Q: What does r2SCAN give for Os$_{8}$In$_{2}$P (space group #123)?
A: The ΔH$_{f}$ is 0.6 eV atom⁻¹.

Task: estimate the r2SCAN result for LiCN (space group #160).
Answer: ΔH$_{f}$ -0.3 eV atom⁻¹
As measured, LiCN (Pnma) has a formation enthalpy of -121 kJ/mol.

Q: What does PBE give for Na$_{3}$YBr$_{6}$ (space group #162)?
A: The ΔH$_{f}$ is -1.7 eV atom⁻¹.

Q: What does r2SCAN give for Sc$_{3}$B$_{2}$N$_{4}$ (space group #2)?
A: The ΔH$_{f}$ is -1.4 eV atom⁻¹.

Task: estimate the r2SCAN result for Si (space group #92).
Answer: ΔH$_{f}$ 0.1 eV atom⁻¹

Q: What does r²SCAN+rVV10 give for K$_{2}$Cu(SO$_{4}$)$_{2}$·2H$_{2}$O (space group #14)?
A: The ΔH$_{f}$ is -1.5 eV atom⁻¹.

Q: What does r2SCAN give for ordered Sr$_{0.5}$Ca$_{0.5}$Ga$_{1.5}$Al$_{0.5}$ (space group #156)?
A: The ΔH$_{f}$ is -0.5 eV atom⁻¹.

Task: estimate the PBE result for Be(OH)2 (space group P212121).
Answer: ΔH$_{f}$ -1.7 eV atom⁻¹
As measured, it has a formation enthalpy of -902.5 kJ/mol (298 K).

Q: What does r²SCAN+U+rVV10 give for Co$_{2}$WCl$_{7}$ (space group #13)?
A: The ΔH$_{f}$ is -1.0 eV atom⁻¹.

Q: What does r2SCAN give for HgAlF$_{5}$ (space group #71)?
A: The ΔH$_{f}$ is -2.9 eV atom⁻¹.

Task: estimate the r2SCAN result for Ta4Co5As5 (space group I-4).
Answer: ΔH$_{f}$ -0.4 eV atom⁻¹

Q: What does r²SCAN+D4 give for Te$_{3}$SeO$_{8}$ (space group #2)?
A: The ΔH$_{f}$ is -1.0 eV atom⁻¹.

Task: estimate the r2SCAN result for Au$_{2}$MnAl (space group #65).
Answer: ΔH$_{f}$ -0.3 eV atom⁻¹

Task: estimate the r2SCAN result for Fe$_{2}$AlTe$_{4}$ (space group #227).
Answer: ΔH$_{f}$ -0.2 eV atom⁻¹

Q: What does r2SCAN give for IrCu$_{3}$H$_{6}$ (space group #163)?
A: The ΔH$_{f}$ is 0.0 eV atom⁻¹.

Task: estimate the r2SCAN result for Ce$_{2}$In$_{4}$SnBi (space group #139).
Answer: ΔH$_{f}$ -0.6 eV atom⁻¹

Task: estimate the r2SCAN result for Pb$_{2}$TiTcO$_{6}$ (space group #30).
Answer: ΔH$_{f}$ -2.0 eV atom⁻¹

Task: estimate the r²SCAN+rVV10 result for NaTlS$_{3}$ (space group #36) (ISPIN = 1).
Answer: ΔH$_{f}$ -0.5 eV atom⁻¹

Q: What does r²SCAN0 give for Cs$_{3}$LaBr$_{6}$ (space group #146)?
A: The ΔH$_{f}$ is -2.2 eV atom⁻¹.

Task: estimate the PBE result for HfBe (space group #221).
Answer: ΔH$_{f}$ -0.1 eV atom⁻¹

Q: What does r²SCAN+U give for La$_{4}$Fe$_{3}$O$_{12}$ (space group #5)?
A: The ΔH$_{f}$ is -2.6 eV atom⁻¹.

Q: What does r²SCANh give for Ra$_{2}$AcTaO$_{6}$ (space group #1)?
A: The ΔH$_{f}$ is -3.2 eV atom⁻¹.

Task: estimate the r²SCAN+U result for MnCr$_{2}$VO$_{8}$ (space group #44).
Answer: ΔH$_{f}$ -2.1 eV atom⁻¹

Task: estimate the r2SCAN result for Mg$_{2}$H$_{3}$(BH$_{4}$) (space group #5).
Answer: ΔH$_{f}$ -0.2 eV atom⁻¹